First-principles data

When orthorhombic SiO₂ in No. 64 (+1% [010] uniaxial strain) is calculated with GGA-PBEsol, the a-axis lattice constant is 9.069 Å, the b-axis length is 10.30 Å, the unit-cell edge length c is 9.009 Å, the volumetric mass density is 1.896 g/cm^3, the ⟨d_NN⟩ is 1.612 Å and the minimum first-shell distance around O is 1.610 Å. Measurements on unstrained SiO2 (phase not stated) find a density of 2.65 g/cm³ (crystalline).
We ran DFT-LDA on cubic Sn₃Y in No. 225 (at p = 3 GPa) and found that its mean density of states in a window of roughly ±0.2 eV centred on E_F is 0.708 states/eV per atom.